{"formula": "[Hg(C2O4)2(H2O)2]²⁻ dianion in the aqueous phase", "case": "distorted square pyramidal, singlet, ligand bound by 3 carboxyl O; ligand, in any protonation state: oxalate", "xc": "B3LYP-D4/C-PCM with no outer waters", "maximum harmonic frequency ω_max [cm-1]": 3842}